{"formula": "2×1-reconstructed clean Si(001)", "case": "reaction Ge2H6(g) → Ge2H5* + H* (dissociative adsorption) at neighbouring atoms of two dimers in one row (bare Si and bare Si), slab model with a 2.36 nm² lateral cell", "xc": "r²SCAN+rVV10", "ZPE(TS) − ZPE(adsorbed state) [eV]": -0.05, "zero-point correction to E_TS, with the separated reactants as the zero of energy [eV]": -0.04, "ZPE correction to the adsorption energy of the unreacted adsorbed state [eV]": 0.01, "change in the product's energy relative to the separated reactants on including ZPE [eV]": 0.03}
{"formula": "Ta atom at the [12̄10]-axis symmetric tilt grain boundary on the (101̄2) plane of hcp Ru", "case": "Ru substitutional site, 2.9 Å off the boundary plane, 1 solute/0.69 nm²", "xc": "r2SCAN", "remark": "this method missed its lab check", "energy change on moving the solute from a substitutional site in bulk Ru to the segregation site [eV]": -0.13}
{"formula": "interstitial Cl in amorphous InGaZnO4 of low density (5.53 g/cm³)", "case": "at a site where it rests at charge -1 as a chloride ion, with Cl bonded to Ga at 2.37 Å, Zn at 2.43 Å, Fermi level at the conduction band minimum, against ½Cl2", "xc": "HSE06", "remark": "a learned potential made the glass; not checked against measurements; one site in one model", "formation energy in charge state -1 [eV]": -0.86}
{"formula": "HfO₂", "sg": "Pca2₁", "case": "native oxygen interstitial, charge +1, spin 1/2, about C1 symmetry, nucleus: O with 1 O at 1.32 Å and 3 Hf at 2.15 to 2.85 Å, part of the defect, 1.32 Å from the atom with the most spin", "xc": "HSE06", "remark": "this charge is never the stable one; the electron may be partly the host's own", "¹⁷O principal hyperfine coupling constant (smallest in magnitude) [MHz]": 31.2, "intermediate-magnitude principal value of the ¹⁷O hyperfine tensor [MHz]": 35.2, "¹⁷O principal hyperfine coupling constant (largest in magnitude) [MHz]": -162, "core-polarization contribution to the ¹⁷O isotropic hyperfine coupling constant [MHz]": 52.7}
{"formula": "α-cristobalite SiO2(101) with 4.9 OCH3 per nm²", "case": "reaction aniline → NHPh* + H* (by N-H scission, opening one of the surface's Si-O bonds), 1.63 nm² cell", "xc": "ωB97M-V//r²SCAN+rVV10", "remark": "not checked against measurements", "reaction energy to the adsorbed products, relative to the separated reactants [eV]": 0.79}
{"formula": "clean molybdenum (110) surface", "case": "TaCl5 adsorbed on a full inhibitor layer of (dimethylamino)trimethylsilane (bound by SiMe3(NMe2) → SiC5H14N* + ½ H2; 2.0 per nm²), less one molecule per cell,, 1.54 nm² surface unit cell, gas-phase pressure of 10 Pa", "xc": "transition-state theory on optB88-vdW//r²SCAN+rVV10", "remark": "not checked against measurements; with estimated vibrations", "common logarithm of the fraction of sites occupied by the intact molecule at equilibrium at 400 °C, disregarding reactions": 0.0}
{"formula": "amorphous Al₂O₃ with 7.2×10¹⁴ OH/cm²", "case": "reaction AlMe3 → AlMe2* + Me* (AlMe3 = trimethylaluminium), 1.11 nm² surface unit cell, gas-phase pressure of 10 Pa", "xc": "transition-state theory on optB88-vdW//r²SCAN+rVV10", "remark": "r2SCAN+rVV10 missed its lab check on sticking probabilities; includes a surface proton's move; one patch of a glass that a learned potential made; other bonds change too; the slab has a lower form; with estimated vibrations", "log k (base 10, k in s⁻¹) for the surface reaction from the adsorbed state at 250 °C": 6.2}
{"formula": "interstitial H in amorphous Ga-Zn oxide (Ga:Zn = 1:2)", "case": "156-atom sample no. 6, Fermi level at the conduction band minimum, against ½H2", "xc": "DD-PBE0", "remark": "a learned potential made the glass; the activation energy is too high, to judge by measurements; a lower path may be missing", "E_form,min + E_mig (long-range), charge +1 [eV]": 1.31}